Computed values

cubic Cs₂Hg₃Sn₂ (space group I2₁3) was studied in HSE06, where its calculated electronic band gap equals 0.3 eV. Within PBE, rhombohedral Co₂Be₇Si₂ (space group R3m) is found to have a calculated electronic band gap of 0.1 eV. Within HSEsol, hexagonal Ba₅Nb₄S₁₅ (space group P6₃/mmc) is found to have a calculated electronic band gap of 0.5 eV. Within HSE06, monoclinic La₄O₄Te₃I₄ (space group P2) is found to have a calculated electronic band gap of 1.8 eV. monoclinic Ru₂P₂SeS (space group P2₁) was studied in HSE06, where its calculated electronic band gap equals 2.1 eV. tetragonal AgReO₄ (space group I4₁/amd) was studied in HSE06, where its calculated electronic band gap equals 4.3 eV. tetragonal Sr₂NiPoO₆ (space group I4/m) was studied in r²SCAN+U, where its calculated electronic band gap equals 0.7 eV. AgAu4I5 (space group I-42m) was studied in HSE06+D3, where its calculated electronic band gap equals 1.4 eV. tetragonal Cs₂PbBr₂Cl₄ (space group I4/mmm) was studied in DD-r²SCANH with spin-orbit coupling, where its calculated electronic band gap equals 2.8 eV. Within PBEsol, monoclinic TlBiO₂ (space group P2₁/m) is found to have a calculated electronic band gap of 1.2 eV. Within HSE06, tetragonal B₂O₃ (space group P4₁2₁2) is found to have a calculated electronic band gap of 7.7 eV. In the lab, B2O3 (amorphous) shows an optical gap of 7.2 eV (UV absorption edge). PbO (space group I4/mmm) was studied in HSE06, where its calculated electronic band gap equals 2.6 eV. Measurements on PbO (phase not stated) find a band gap of 2.8 eV.